According to HSE06+D3(BJ), PdPtS4 [P2/m, No. 10] (remark: doubtful: it includes the strain energy of another functional's geometry) has a PdS2–PtS2 mixing energy (P-3m1 endmembers as reference) of 3.895 meV atom⁻¹.